Simulation summary

Task: estimate the r2SCAN+U result for K2MnO3 (C2/c).
Answer: signed distance to the hull of all other phases (positive above) 43 meV per atom

Q: What does r²SCAN give for NaVWO6 (P3)?
A: The signed distance to the hull of all other phases (positive above) is 39 meV per atom.

Task: estimate the HSEsol result for RaSrI4 (P21, #4).
Answer: signed distance to the hull of all other phases (positive above) 29 meV per atom

Task: estimate the r²SCAN result for Ti2VRh3As3 (I-4m2, #119).
Answer: signed distance to the hull of all other phases (positive above) 46 meV per atom and total density of states (TDOS) at EF 0.21 per eV per atom